DFT results

formula & space group & case & method & result \\
\hline
YCuSi & P63/mmc & La substituting for Y, 1 in 8 & DFT-PBEsol & density of states within about 0.4 eV of the Fermi level 0.470 states/eV per atom \\
Cu$_5$Zn$_6$ & Immm & neutral Zn-site vacancy (11-fold site), 33 atoms/cell & vdW-DF3-opt1 & density of states within about 0.4 eV of the Fermi level 0.267 states/eV per atom \\
Hf$_2$S$_4$Te$_2$V & C2/m & 2D sheet, number of layers: 1 & BEEF-vdW & magnetic moment 0.17 μB/atom \\
CaP$_3$Rh$_4$ & P4/mmm & - & SCAN+rVV10 & density of states within about 0.4 eV of the Fermi level 0.345 states/eV per atom \\
B$_3$Ir & P6$_3$/mmc & (11$\bar{2}$0) surface, 7.3 Å thick film & DFT-r2SCAN & mean distance to the nearest neighbour 1.803 Å; distance between the film's outermost nuclei 5.872 Å; shortest distance between two atoms 1.602 Å \\
AlIn$_2$N$_6$Sc$_3$ & Amm2 & Pb substitutional on In (site 2 of 2), x_Pb = 12.5% & DFT-r2SCAN & lattice constant a 4.524 Å; lattice constant b 4.528 Å; lattice constant c 13.51 Å; mean distance from the doped site to its 6 nearest neighbours 2.331 Å; change in volume per atom 1.149 % \\
ordered Rb$_{1.5}$K$_{0.5}$ZnGe & Pm & Ba substitutional on Rb (site 3 of 3), 1 of 12 replaced & DFT-HSE06 & calculated widest gap near the Fermi level 0.653 eV; calculated gap between filled and empty levels 0.000 eV \\
NaLiRa2Ag2As4 & C222 & - & PET-MAD-S 1.6 (machine-learned potential) & formation energy -0.73 eV/atom \\
FeHf$_3$Rh$_2$ & P4/mmm & Ag substitutional on Rh, 1 of 8 replaced & DFT-PBEsol & lattice constant a 3.176 Å; lattice constant c 9.765 Å; mean distance from the doped site to its 8 nearest neighbours 2.836 Å; change in volume per atom 0.856 % \\
Ge$_2$IrPd & Pmn2$_1$ & (100) surface, 3.6 Å thick film & DFT-HSE06 & calculated band gap 0.00 eV \\
N$_7$Nb$_2$Ta$_2$Ti$_3$ & Cm & neutral Ti-site vacancy (site 1 of 3), 42 atoms/cell & DFT-HSE06 & density of states within about 0.4 eV of the Fermi level 0.341 states/eV per atom \\
Ge$_2$O$_7$SnZr & C2 & neutral O-site vacancy (site 2 of 4), 33 atoms/cell & ωB97X & calculated widest gap near the Fermi level 7.979 eV; calculated gap between filled and empty levels 7.979 eV \\
LaIr3Zn2 & P6/mmm & neutral B interstitial, 36-atom cell & DFT-r2SCAN & largest shift of a host atom 0.559 Å \\
A15 AuTa$_3$ & Pm$\bar{3}$n & - & r2SCAN+rVV10 & density of states within about 0.4 eV of the Fermi level 1.065 states/eV per atom \\
ordered Cd$_{0.2}$Hg$_{0.8}$Se & I$\bar{4}$ & - & BEEF-vdW & formation energy -0.19 eV/atom \\
Ag$_2$GeHgSSe$_3$ & Cm & - & HISS & calculated smallest direct gap 1.071 eV \\